Computed values

The aluminum interstitial (Al_i) in 1T-HfS2 in P-3m1 was studied in HSE06, where its distance from the Al atom to its nearest neighbour, S (charge +3) equals 2.44 Å.
Within r2SCAN, the aluminum interstitial (Al_i) in hawleyite (CdS) is found to have a distance from the Al atom to its nearest neighbour, S (charge +3) of 2.27 Å.